Crystal; Symmetry; Method; Density [g/cm3]; Decomposition energy (negative if stable) [meV/atom]; Cohesive energy per atom [eV per atom]
NiMg2O4; No. 91; r²SCAN; 4.09; 10; 4.89
Ga2MgLuSrSe6F; No. 149; r2SCAN+rVV10; 4.98; 154; 4.24